Calculated properties

hexagonal gallium nitride, Al_Ga–Mn_Ga complex, charge +1, spin 3/2, about C1 symmetry, nucleus: Mn with 4 N at 1.87 to 1.93 Å, part of the defect and with the most spin / r2SCAN on HSE06 geometries (remark: not checked against measurements; the sign means little, as η is near 1) / quadrupole coupling eQVzz/h of ⁵⁵Mn: 65.7 MHz